First-principles data

Within RPA@r²SCAN, Li2H6SO3 (space group Amm2, No. 38) (remark: doubtful: the cell and its end members may not have kept one structure) is found to have an energy of mixing from LiH3O2 and LiH3S2 in the C2/m structure of 24.48 meV/atom.